At the LAK with a full core hole on r2SCAN geometries level, an O atom (neighbours Ga at 1.86 Å (which has 5 O), Ga at 1.89 Å (5 O), In at 2.16 Å (5 O)) in non-crystalline InGaZnO4 (defect-free, melt-quenched sample 6, broadened by 1 eV, energy scale aligned to the experimental peak of ZnO) (remark: such values missed their lab check; a learned potential made the glass) shows an O K-edge XANES onset energy at σ = 0.25 Mb of 531.98 eV, an intensity-weighted mean energy of the O K-edge absorption (528–548 eV) of 538.92 eV, an E_peak (O K-edge XAS, peak 1 of 3) of 533.4 eV, an E_peak (O K-edge XAS, 2nd of 3 peaks) of 539.0 eV and an E_peak (O K-edge absorption, peak 3 of 3) of 540.9 eV.